Formula; Symmetry; Method; Result; experiment
Ba2 O5 S1; I4/mcm, tetragonal; r²SCAN; "density ρ 4.27 g/cm^3; energy above the lowest-energy combination of other phases 193 meV atom⁻¹; cohesion energy 4.99 eV atom⁻¹"; -
Sc2Rh5BeB2; P4/mbm; r²SCAN; "density ρ 8.43 g/cm^3; energy above the lowest-energy combination of other phases -58 meV atom⁻¹; cohesion energy 6.03 eV atom⁻¹; N(E_F) 0.39 per eV per atom"; -
Ge1 O4 Ti1; I4₁md, tetragonal; r²SCAN; "density ρ 5.14 g/cm^3; energy above the lowest-energy combination of other phases 49 meV atom⁻¹"; -
As4 La3 Ni4; Immm, orthorhombic; r2SCAN+rVV10; "density ρ 7.66 g/cm^3; energy above the lowest-energy combination of other phases 37 meV atom⁻¹; cohesion energy 5.11 eV atom⁻¹; N(E_F) 0.44 per eV per atom"; -
CaF2; Fm-3m; r2SCAN+rVV10; "density ρ 3.26 g/cm^3; energy above the lowest-energy combination of other phases -1358 meV atom⁻¹; cohesion energy 5.62 eV atom⁻¹"; density 3.18 g/cm³ (cubic, 293 K), cohesive energy 5.35 eV per atom
Hf1 Mn1 Ni4; F-43m, cubic; r²SCAN; "density ρ 10.27 g/cm^3; energy above the lowest-energy combination of other phases 25 meV atom⁻¹; cohesion energy 5.11 eV atom⁻¹; N(E_F) 0.81 per eV per atom"; -
Ce3OsSi; Fmmm; r²SCAN; "density ρ 9.27 g/cm^3; energy above the lowest-energy combination of other phases 50 meV atom⁻¹; cohesion energy 5.36 eV atom⁻¹; N(E_F) 1.52 per eV per atom"; -
Ti10OsSb5; I422; r²SCAN; "density ρ 7.30 g/cm^3; energy above the lowest-energy combination of other phases 32 meV atom⁻¹; cohesion energy 4.78 eV atom⁻¹; N(E_F) 0.63 per eV per atom"; -